Simulation summary

We ran r2SCAN on an O atom (bonded to 3 In and 1 Zn; 2.90 Å from the defect) at an O vacancy (charge 0; the missing O was bonded to 2 In and 1 Ga; nearest metals In at 1.5 Å, Ga at 1.9 Å, Zn at 3.0 Å, In at 3.1 Å and Ga at 3.4 Å) in amorphous InGaZnO4 of low density (4.75 g/cm³) (remark: not checked against measurements; a learned potential made the glass; includes a lasting rearrangement of the glass; with the core hole its sign may differ) and found that its initial-state O 1s binding-energy shift (relative to its element's mean in the defect-free film) is -0.13 eV and its initial-state O 1s binding-energy shift (relative to the same atom without the defect) is -0.18 eV.
We ran r2SCAN on an O atom (bonded to 2 In and 1 Zn; 2.94 Å from the defect) at interstitial H (charge +1; as a hydroxyl; nearest metals In at 2.4 Å, In at 2.7 Å, In at 2.8 Å, In at 2.9 Å and In at 3.3 Å) in amorphous indium-zinc oxide (2:1 In:Zn) (remark: not checked against measurements; a learned potential made the glass; without the cell's charged background, about 0.2 eV higher per unit of positive charge; with the core hole its sign may differ) and found that its initial-state O 1s binding-energy shift (relative to its element's mean in the defect-free film) is -0.35 eV and its initial-state O 1s binding-energy shift (relative to the same atom without the defect) is 0.12 eV.
We ran r2SCAN on an O atom (bonded to 2 In and 2 Zn; to 1 In and 2 Zn without the defect; 3.90 Å from the defect) at an O vacancy holding two H (charge 0; as two H on metals; the missing O was bonded to 4 In; nearest metals In at 2.1 Å, In at 2.1 Å, In at 2.3 Å, In at 2.5 Å and In at 3.5 Å) in amorphous indium-zinc oxide (1:1 In:Zn) (remark: not checked against measurements; a learned potential made the glass; includes a lasting rearrangement of the glass; with the core hole its sign may differ) and found that its initial-state O 1s binding-energy shift (relative to its element's mean in the defect-free film) is -0.59 eV and its initial-state O 1s binding-energy shift (relative to the same atom without the defect) is -0.08 eV.
When an O atom (bonded to 4 In; 2.88 Å from the defect) at an O vacancy holding one H (charge +1; as H on metal; the missing O was bonded to 3 In and 1 Ga; nearest metals Ga at 1.8 Å, In at 2.3 Å, In at 2.4 Å, Ga at 3.2 Å and In at 3.3 Å) in amorphous indium-gallium oxide (1:1 In:Ga) is calculated with r2SCAN (remark: not checked against measurements; a learned potential made the glass; without the cell's charged background, about 0.2 eV higher per unit of positive charge; with the core hole its sign may differ), the initial-state O 1s binding-energy shift (relative to its element's mean in the defect-free film) is 0.48 eV and the initial-state O 1s binding-energy shift (relative to the same atom without the defect) is 0.31 eV.
We ran r2SCAN on an O atom (bonded to 1 In and 3 Zn; 3.28 Å from the defect) at an O vacancy holding two H (charge 0; as two H on metals; the missing O was bonded to 4 In; nearest metals In at 2.3 Å, In at 2.6 Å, In at 2.6 Å, In at 2.8 Å and Zn at 3.0 Å) in amorphous In-Zn oxide (In:Zn = 1:2) (remark: not checked against measurements; a learned potential made the glass; with the core hole its sign may differ) and found that its initial-state O 1s binding-energy shift (relative to its element's mean in the defect-free film) is 0.32 eV and its initial-state O 1s binding-energy shift (relative to the same atom without the defect) is 0.00 eV.
When an O atom (bonded to 2 In and 1 Ga; 2.73 Å from the defect) at an O vacancy holding one H (charge +1; as H on metal; the missing O was bonded to 1 In and 2 Ga; nearest metals Ga at 2.1 Å, Ga at 2.5 Å, In at 3.1 Å, Ga at 3.2 Å and Ga at 3.6 Å) in amorphous indium-gallium oxide (2:1 In:Ga) is calculated with r2SCAN (remark: not checked against measurements; a learned potential made the glass; without the cell's charged background, about 0.2 eV higher per unit of positive charge; with the core hole its sign may differ), the initial-state O 1s binding-energy shift (relative to its element's mean in the defect-free film) is 0.03 eV and the initial-state O 1s binding-energy shift (relative to the same atom without the defect) is 0.11 eV.
When an O atom (bonded to 3 In; 2.10 Å from the defect) at an O vacancy (charge +2; the missing O was bonded to 3 In and 1 Zn; nearest metals In at 2.4 Å, In at 2.4 Å, In at 2.4 Å, Zn at 2.9 Å and In at 3.2 Å) in amorphous multicomponent oxide with In, Ga and Zn cations in a mole ratio of 3:1:2 is calculated with r2SCAN (remark: not checked against measurements; a learned potential made the glass; without the cell's charged background, about 0.2 eV higher per unit of positive charge; with the core hole its sign may differ), the initial-state O 1s binding-energy shift (relative to its element's mean in the defect-free film) is -0.09 eV and the initial-state O 1s binding-energy shift (relative to the same atom without the defect) is 0.17 eV.
We ran r2SCAN on an O atom (bonded to 1 In, 1 Ga and 1 Zn; 3.07 Å from the defect) at an O vacancy (charge +2; the missing O was bonded to 1 In and 2 Ga; nearest metals Ga at 2.3 Å, In at 2.5 Å, Ga at 2.6 Å, In at 3.1 Å and In at 3.6 Å) in amorphous multicomponent oxide with In, Ga and Zn cations in a mole ratio of 2:1:1 (remark: not checked against measurements; a learned potential made the glass; without the cell's charged background, about 0.2 eV higher per unit of positive charge; with the core hole its sign may differ) and found that its initial-state O 1s binding-energy shift (relative to its element's mean in the defect-free film) is 0.26 eV and its initial-state O 1s binding-energy shift (relative to the same atom without the defect) is -0.09 eV.
We ran r2SCAN on an O atom (bonded to 2 Ga and 2 Zn; 3.11 Å from the defect) at interstitial H (charge -1; as a hydroxyl; nearest metals Zn at 2.4 Å, Ga at 2.6 Å, Ga at 2.7 Å, Zn at 3.0 Å and Ga at 3.0 Å) in amorphous multicomponent oxide with In, Ga and Zn cations in a mole ratio of 1:1:2 (remark: not checked against measurements; a learned potential made the glass; metals trap two of the electrons, and in HSE06 such forms are almost never as stable as charge +1; without the cell's charged background, about 0.2 eV higher per unit of positive charge; with the core hole its sign may differ) and found that its initial-state O 1s binding-energy shift (relative to its element's mean in the defect-free film) is 1.22 eV and its initial-state O 1s binding-energy shift (relative to the same atom without the defect) is -0.01 eV.
We ran r2SCAN on an O atom (bonded to 2 In and 2 Zn; 2.76 Å from the defect) at an O vacancy (charge +2; the missing O was bonded to 1 In, 1 Ga and 1 Zn; nearest metals In at 2.3 Å, Zn at 2.5 Å, Ga at 2.7 Å, In at 3.4 Å and In at 3.5 Å) in amorphous In-Ga-Zn oxide (In:Ga:Zn = 1:1:4) (remark: not checked against measurements; a learned potential made the glass; without the cell's charged background, about 0.2 eV higher per unit of positive charge; with the core hole its sign may differ) and found that its initial-state O 1s binding-energy shift (relative to its element's mean in the defect-free film) is 0.49 eV and its initial-state O 1s binding-energy shift (relative to the same atom without the defect) is 0.12 eV.
We ran r2SCAN on an O atom (bonded to 3 In and 1 Zn; 3.48 Å from the defect) at interstitial H (charge +1; as a hydroxyl; nearest metals In at 2.6 Å, Zn at 2.7 Å, In at 2.7 Å, In at 2.7 Å and In at 2.8 Å) in amorphous multicomponent oxide with In, Ga and Zn cations in a mole ratio of 2:1:2 (remark: not checked against measurements; a learned potential made the glass; without the cell's charged background, about 0.2 eV higher per unit of positive charge; with the core hole its sign may differ) and found that its initial-state O 1s binding-energy shift (relative to its element's mean in the defect-free film) is -0.01 eV and its initial-state O 1s binding-energy shift (relative to the same atom without the defect) is 0.14 eV.
When an O atom (bonded to 1 In and 2 Zn; 1.62 Å from the defect) at interstitial H (charge +1; as a hydroxyl; nearest metals Zn at 2.4 Å, Ga at 2.4 Å, In at 2.7 Å, Zn at 3.1 Å and In at 3.1 Å) in amorphous multicomponent oxide with In, Ga and Zn cations in a mole ratio of 1:3:2 is calculated with r2SCAN (remark: not checked against measurements; a learned potential made the glass; without the cell's charged background, about 0.2 eV higher per unit of positive charge; with the core hole its sign may differ), the initial-state O 1s binding-energy shift (relative to its element's mean in the defect-free film) is 0.43 eV and the initial-state O 1s binding-energy shift (relative to the same atom without the defect) is 0.80 eV.
We ran r2SCAN on an O atom (bonded to 3 In and 1 Zn; 2.98 Å from the defect) at an O vacancy holding one H (charge +1; as H on metal; the missing O was bonded to 2 In, 1 Ga and 1 Zn; nearest metals In at 2.0 Å, In at 2.2 Å, Zn at 2.5 Å, Ga at 2.8 Å and Zn at 3.6 Å) in amorphous In-Ga-Zn oxide (In:Ga:Zn = 5:1:3) (remark: not checked against measurements; a learned potential made the glass; the structure isn't a minimum in HSE06; without the cell's charged background, about 0.2 eV higher per unit of positive charge; with the core hole its sign may differ) and found that its initial-state O 1s binding-energy shift (relative to its element's mean in the defect-free film) is 0.08 eV and its initial-state O 1s binding-energy shift (relative to the same atom without the defect) is -0.01 eV.
When an O atom (bonded to 2 In and 1 Ga; 2.89 Å from the defect) at an O vacancy holding two H (charge +2; as one H on metal and a hydroxyl; the missing O was bonded to 1 In and 2 Ga; nearest metals In at 1.8 Å, Ga at 1.8 Å, Ga at 2.7 Å, Ga at 2.9 Å and Ga at 3.5 Å) in amorphous indium-gallium oxide (3:1 In:Ga) is calculated with r2SCAN (remark: not checked against measurements; a learned potential made the glass; without the cell's charged background, about 0.2 eV higher per unit of positive charge; with the core hole its sign may differ), the initial-state O 1s binding-energy shift (relative to its element's mean in the defect-free film) is -0.20 eV and the initial-state O 1s binding-energy shift (relative to the same atom without the defect) is 0.07 eV.
We ran r2SCAN on an O atom (bonded to 3 Ga; 3.41 Å from the defect) at an O vacancy holding two H (charge 0; as two H on metals; the missing O was bonded to 3 Ga; nearest metals Ga at 1.6 Å, Ga at 1.8 Å, Ga at 2.7 Å, Ga at 2.8 Å and Ga at 3.4 Å) in glassy Ga$_2$O$_3$ (remark: not checked against measurements; a learned potential made the glass; with the core hole its sign may differ) and found that its initial-state O 1s binding-energy shift (relative to its element's mean in the defect-free film) is 0.82 eV and its initial-state O 1s binding-energy shift (relative to the same atom without the defect) is 0.45 eV.
We ran r2SCAN on an O atom (bonded to 2 In and 1 Ga; 2.82 Å from the defect) at an O vacancy holding one H (charge +1; as H on metal; the missing O was bonded to 3 In; nearest metals In at 2.0 Å, In at 2.5 Å, Zn at 2.8 Å, In at 2.9 Å and In at 3.3 Å) in amorphous multicomponent oxide with In, Ga and Zn cations in a mole ratio of 4:2:3 (remark: not checked against measurements; a learned potential made the glass; without the cell's charged background, about 0.2 eV higher per unit of positive charge; with the core hole its sign may differ) and found that its initial-state O 1s binding-energy shift (relative to its element's mean in the defect-free film) is -0.19 eV and its initial-state O 1s binding-energy shift (relative to the same atom without the defect) is -0.17 eV.
When an O atom (bonded to 2 In and 1 Ga; 3.93 Å from the defect) at an O vacancy holding two H (charge +2; as one H on metal and a hydroxyl; the missing O was bonded to 1 In and 2 Ga; nearest metals Ga at 1.8 Å, In at 2.1 Å, Ga at 2.2 Å, In at 3.3 Å and Ga at 3.6 Å) in amorphous In-Ga oxide (In:Ga = 1:2) is calculated with r2SCAN (remark: not checked against measurements; a learned potential made the glass; the structure isn't a minimum in HSE06; without the cell's charged background, about 0.2 eV higher per unit of positive charge; with the core hole its sign may differ), the initial-state O 1s binding-energy shift (relative to its element's mean in the defect-free film) is 0.10 eV and the initial-state O 1s binding-energy shift (relative to the same atom without the defect) is 0.12 eV.
We ran r2SCAN on an O atom (bonded to 4 In; 2.92 Å from the defect) at an O vacancy (charge +2; the missing O was bonded to 4 In; nearest metals In at 2.3 Å, In at 2.5 Å, In at 2.5 Å, In at 2.6 Å and In at 3.1 Å) in amorphous In2O3 (remark: not checked against measurements; a learned potential made the glass; without the cell's charged background, about 0.2 eV higher per unit of positive charge; with the core hole its sign may differ) and found that its initial-state O 1s binding-energy shift (relative to its element's mean in the defect-free film) is 0.50 eV and its initial-state O 1s binding-energy shift (relative to the same atom without the defect) is 0.43 eV.
When an O atom (bonded to 3 Ga; 2.66 Å from the defect) at an O vacancy (charge 0; the missing O was bonded to 3 Ga; nearest metals Ga at 1.5 Å, Ga at 1.7 Å, Ga at 2.6 Å, Ga at 3.4 Å and Zn at 3.4 Å) in amorphous multicomponent oxide with In, Ga and Zn cations in a mole ratio of 1:2:1 is calculated with r2SCAN (remark: not checked against measurements; a learned potential made the glass; with the core hole its sign may differ), the initial-state O 1s binding-energy shift (relative to its element's mean in the defect-free film) is 0.17 eV and the initial-state O 1s binding-energy shift (relative to the same atom without the defect) is -0.09 eV.
When an O atom (bonded to 4 In; 2.29 Å from the defect) at interstitial H (charge +1; as a hydroxyl; nearest metals In at 2.5 Å, In at 2.6 Å, In at 2.6 Å, In at 2.9 Å and In at 3.1 Å) in amorphous multicomponent oxide with In, Ga and Zn cations in a mole ratio of 10:1:1 is calculated with r2SCAN (remark: not checked against measurements; a learned potential made the glass; without the cell's charged background, about 0.2 eV higher per unit of positive charge; with the core hole its sign may differ), the initial-state O 1s binding-energy shift (relative to its element's mean in the defect-free film) is 0.06 eV and the initial-state O 1s binding-energy shift (relative to the same atom without the defect) is 0.10 eV.
When an O atom (bonded to 2 In and 2 Zn; 2.72 Å from the defect) at an O vacancy holding one H (charge +1; as H on metal; the missing O was bonded to 3 In; nearest metals In at 2.1 Å, In at 2.2 Å, In at 2.9 Å, In at 3.5 Å and Zn at 3.6 Å) in amorphous In-Zn oxide (In:Zn = 1:5) is calculated with r2SCAN (remark: not checked against measurements; a learned potential made the glass; without the cell's charged background, about 0.2 eV higher per unit of positive charge; with the core hole its sign may differ), the initial-state O 1s binding-energy shift (relative to its element's mean in the defect-free film) is 0.41 eV and the initial-state O 1s binding-energy shift (relative to the same atom without the defect) is 0.33 eV.
When an O atom (bonded to 3 In and 1 Ga; 2.87 Å from the defect) at an O vacancy holding one H (charge -1; as H on metal; the missing O was bonded to 3 In; nearest metals In at 1.8 Å, In at 1.9 Å, In at 2.1 Å, Ga at 3.5 Å and In at 3.7 Å) in amorphous multicomponent oxide with In, Ga and Zn cations in a mole ratio of 3:1:1 is calculated with r2SCAN (remark: not checked against measurements; a learned potential made the glass; it may ionize in a larger cell; metals trap two of the electrons, and in HSE06 such forms are almost never as stable as charge +1; without the cell's charged background, about 0.2 eV higher per unit of positive charge; with the core hole its sign may differ), the initial-state O 1s binding-energy shift (relative to its element's mean in the defect-free film) is 0.26 eV and the initial-state O 1s binding-energy shift (relative to the same atom without the defect) is 0.02 eV.